## Sb₂TeI in R-3m, #166, (0001) surface
RPBE results
ΔE_H (RPBE): 1.23 eV

## Mn₂YGeSi in I4mm, #107, (001) surface
RPBE results
ΔE_H (RPBE): -0.36 eV
ΔE_S (RPBE): -2.95 eV
RPBE adsorption energy difference E_ads(H) − E_ads(S): 2.59 eV

## 211 MAX phase AlTi₂C, (0001) surface
RPBE results
ΔE_H (RPBE): -1.27 eV

## Zr₃ScBN₃ in Pm-3m, #221, (100) surface
RPBE results
ΔE_H (RPBE): -0.262 eV

## Mn5In2Si in I4/mmm, (001) surface
RPBE results
ΔE_H (RPBE): -0.40 eV
ΔE_N (RPBE): -1.65 eV
RPBE adsorption energy difference E_ads(H) − E_ads(N): 1.25 eV

## Pd₄La₃ in R-3, #148
RPBE results
ΔE_H (RPBE): -0.355 eV

## ZnZr₂ in I4/mmm, #139
RPBE results
remark: −0.62 eV on another face
ΔE_H (RPBE): -0.83 eV

## Fe₂MnGe₃ in Cmmm, #65, (001) surface
RPBE results
ΔE_H (RPBE): -0.67 eV
ΔE_Cl (RPBE): -1.02 eV
RPBE adsorption energy difference E_ads(H) − E_ads(Cl): 0.35 eV

## o-triiron boride, (111) surface, slab: large
RPBE results
ΔE_H (RPBE): -0.81 eV

## Ni₄Sr₃Ge₄ in Immm, #71
RPBE results
ΔE_H (RPBE): -0.48 eV
ΔE_O (RPBE): -0.99 eV
RPBE adsorption energy difference E_ads(H) − E_ads(O): 0.51 eV

## Fe6Ga2Al in C2/m, (010) surface
RPBE results
ΔE_H (RPBE): -0.30 eV
*CH₃ adsorption energy ΔE from RPBE: 1.03 eV
H adsorption energy minus CH₃ adsorption energy (RPBE): -1.33 eV

## FeAl in P4/mmm, (101) surface
RPBE results
ΔE_H (RPBE): -0.39 eV
*OH adsorption energy ΔE from RPBE: -0.41 eV
H adsorption energy minus OH adsorption energy (RPBE): 0.01 eV

## In₄Ag₈Sr in I4/mmm, #139, (101) surface
RPBE results
remark: relaxed again to a volume 9% larger than its try's
ΔE_H (RPBE): 0.17 eV

## Zn₄Pt₂Ca in P4₂/mnm, #136, (100) surface
RPBE results
ΔE_H (RPBE): 0.00 eV

## ScIrAl in Pnma, (101) surface, slab: large
RPBE results
ΔE_H (RPBE): -0.553 eV
*CO adsorption energy ΔE from RPBE: -1.80 eV
H adsorption energy minus CO adsorption energy (RPBE): 1.25 eV

## Ga₈PtHo₂ in P4/mmm, #123, (113) surface
RPBE results
ΔE_H (RPBE): -0.13 eV
*NH₂ adsorption energy ΔE from RPBE: -0.54 eV
H adsorption energy minus NH₂ adsorption energy (RPBE): 0.42 eV

## Mo₅SnO₈ in P2₁/c, #14, (011) surface
RPBE results
ΔE_H (RPBE): -0.11 eV

## Sn₅Cu₆ in C2/c, #15, (112) surface
RPBE results
ΔE_H (RPBE): 0.08 eV
ΔE_O (RPBE): 0.92 eV
RPBE adsorption energy difference E_ads(H) − E_ads(O): -0.84 eV

## B27-titanium monoboride
RPBE results
ΔE_H (RPBE): -1.11 eV

## Bi₈Zn₃La₄ in I-42m, #121, (101) surface
RPBE results
ΔE_H (RPBE): -0.11 eV

## SnHfRh₂ in I4/mmm, #139, (112) surface
RPBE results
ΔE_H (RPBE): -0.36 eV
ΔE_S (RPBE): -1.415 eV
RPBE adsorption energy difference E_ads(H) − E_ads(S): 1.05 eV

## Tc₂NbTa in Fm-3m, #225, (110) surface
RPBE results
ΔE_H (RPBE): -0.78 eV
ΔE_S (RPBE): -2.80 eV
RPBE adsorption energy difference E_ads(H) − E_ads(S): 2.03 eV

## Pt₃CaP in P4/nmm, #129, (201) surface
RPBE results
ΔE_H (RPBE): -0.47 eV
ΔE_S (RPBE): -1.714 eV
RPBE adsorption energy difference E_ads(H) − E_ads(S): 1.24 eV

## Pd25Ge9 in P-3, (10-10) surface
RPBE results
ΔE_H (RPBE): -0.30 eV
*OH adsorption energy ΔE from RPBE: 0.22 eV
H adsorption energy minus OH adsorption energy (RPBE): -0.52 eV